According to r2SCAN-D4/SMD//B3LYP-D4, the aqueous reaction H11N7Si4 (SMILES N[Si]12N[SiH]3N[SiH](N[SiH](N3)N1)N2) + H2O → H13N7OSi4 (SMILES N[SiH]1N[SiH]2N[SiH](N1)N[Si](N)(O)N2) (un-ionized molecules at 1 M in pure water, without explicit solvation) (remark: checked against only a few measurements) has a Gibbs energy of reaction at 25 °C of -91.8 kJ/mol.

At the LAK on r2SCAN geometries level, a Zn atom (neighbours O at 1.90, 2.02, 2.03, 2.15 and 2.35 Å; nearest metal Zn at 2.72 Å; 3.85 Å from the defect) at interstitial H (charge 0; as H on metal; nearest metals Zn at 1.7 Å, Ga at 2.2 Å, Zn at 2.8 Å, Ga at 2.8 Å and Ga at 3.0 Å) in InGaZnO4 with an amorphous structure (remark: a learned potential made the glass; this form is never the stable one in HSE06) shows a net s spin on the atom (in its PAW sphere) of -0.002 electrons, a net p spin on the atom (in its PAW sphere) of -0.001 electrons and a net d spin on the atom (in its PAW sphere) of 0.005 electrons.

According to r2SCAN+rVV10, an MFM capacitor at V = 0 (film: Pca21 Hf0.5Zr0.5O2 (001), both electrodes: RuO2 (100) with O termination) (8 cation planes thick, ordered alloy, rutile RuO2 strained to fit the film, abrupt single-domain model, polarization counted from cubic fluorite, at the interface that the polarization points toward) (remark: not checked against measurements; the film became distorted at an interface; the film reconstructed here) has an areal density of contacts from the film's Zr to the electrode's Ru of 7.6 per nm², a shortest length of contacts from the film's Zr to the electrode's Ru of 2.97 Å and a mean length of contacts from the film's Zr to the electrode's Ru of 3.24 Å.

At the r2SCAN + spin-orbit coupling level, La2Ni5C3 (P4/mbm) (r2SCAN structure) shows a mean Fermi velocity of 1.90 ×10⁵ m/s.

At the a collision-limit estimate on r2SCAN-D4//PBE0-D3(BJ) level, the gas-phase reaction [YI3]2 → 2 YI3 (remark: not checked against measurements) shows a log10 of an upper bound on the high-pressure rate constant in s⁻¹ (200 °C) of -1.7, a log10 of an upper bound on the high-pressure rate constant in s⁻¹ (300 °C) of 1.9 and a log10 of an upper bound on the high-pressure rate constant in s⁻¹ (400 °C) of 4.5.

At the r2SCAN level, a hydrogen interstitial defect next to silicon substituting for hafnium (H_i–Si_Hf) in HfO4Zr (Pc) (polar orthorhombic phase, Hf and Zr in alternate (001) planes, charge -1, C1 symmetry, local vibrational mode: the highest of 6, mainly a stretch of Si-H) shows a share of the mode's kinetic energy (on the defect's H) of 0.97 and a share of the mode's kinetic energy (on the defect's Si) of 0.03.

According to B2GP-PLYP-D3(BJ)//ωB97X-D3(BJ), dissociative electron attachment to gas-phase SeOCl yielding SeCl⁻ + O (remark: not checked against measurements) has a thermochemical threshold energy at 0 K of 1.51 eV.

According to LC-ωPBE-D3(BJ)/SMD//B3LYP-D4, the OH⁻-induced splitting of the Si–Si linkage in Si(OH)3-SiH3 (a molecular model of silicon) in water with N(CH3)4⁺ present (1 M pre-complexed etchant, +3 explicit H2O, associative route) (remark: this method missed its lab check; the change with temperature is unreliable) has a log10 of the Eyring rate per bond in s⁻¹ (80 °C, 1 mol/L of preassociated etchant) of 4.8.

According to r2SCAN+rVV10, ZB Ga0.75Sc0.25N containing 8.33% lanthanum (cation basis) (zero stress, one Ga32Sc12La4N48 special quasirandom structure (SQS)) has an effective coordination number of Ga of 4.0, a mean bond length of Ga of 1.969 Å, an effective coordination number of Sc of 4.0, a mean bond length of Sc of 2.078 Å, an effective coordination number of La of 4.0 and a mean bond length of La of 2.335 Å.

According to LAK on r2SCAN geometries, an O atom (neighbours Ga at 1.78 Å (which has 3 O), Zn at 1.96 Å (5 O), Zn at 2.03 Å (4 O); 3.0 Å from the defect) at an O vacancy (charge +1; the missing O was bonded to 1 In and 3 Ga; nearest metals Ga at 1.6 Å, Ga at 1.8 Å, Ga at 2.3 Å, In at 2.4 Å and Ga at 3.2 Å) in a-In–Ga–Zn–O with cation ratio In:Ga:Zn = 1:3:2 (remark: not checked against measurements; a learned potential made the glass; this form is never the stable one in HSE06) has an isotropic ¹⁷O hyperfine coupling of -34.3 MHz, a principal ¹⁷O hyperfine value (smallest in size) of -16.1 MHz, a principal ¹⁷O hyperfine value (middle in size) of -16.5 MHz and a principal ¹⁷O hyperfine value (largest in size) of -70.2 MHz.

According to CCSD(T)-corrected RPA+rSE//r2SCAN+rVV10, HF adsorbed on diamond(111), with one H on each top C atom (coverage 1.14 per nm², intact) (remark: not checked against measurements) has an adsorption energy (negative if bound) of -0.07 eV.

According to r2SCAN + T-matrix and Boltzmann transport, arsenic substituting for aluminum (As_Al) in alpha-Al2O3 (charge state -2, off-center As, free-carrier scattering neglected, defect concentration 1×10²⁰ cm⁻³) (remark: this method missed its lab check on dopants that give free carriers; the defect's scattering is probably a little low) has a lattice thermal conductivity at 300 K (perpendicular to c) of 25.5 W/(m K) and a lattice thermal conductivity at 300 K (along c) of 25.7 W/(m K).